Simulation summary

[TM] Ga2C (space group P63/mmc): atomic volume = 13 Å³ per atom
[PBEsol] NbTa3CN3 (space group Pm): theoretical electronic band gap = 0.0 eV
[PBEsol] MoVF6 (space group R-3), +2.25% uniaxial strain along [11-20]: atomic volume = 14 Å³ per atom
[PET-OMat-S+D3(BJ) (machine-learned potential)] Cd2ZnSeTe2 (space group I-4m2), +1.2% shear strain between [001] and [100]: minimum optical phonon frequency ω_min at the Γ point (imaginary modes negative) = 35.26 1/cm
[r2SCAN+D3(BJ)] SiS (space group Cmc2_1), +3% biaxial strain in the (010) plane: elastic strain energy = 15.62 meV/atom, average in-plane normal stress (+ tensile, − compressive) = 3.681 GPa
[TPSS] WVNb (space group P-3m1): DOS near E_F (about ±0.4 eV) = 1.109 states/eV per atom
[HSE06] Ag3Sc2 (space group I4/mmm): DOS near E_F (about ±0.4 eV) = 0.493 states/eV per atom
[HSE06+D3(BJ)] PtHf2S4Se2 (space group P3m1): theoretical electronic band gap = 1.2 eV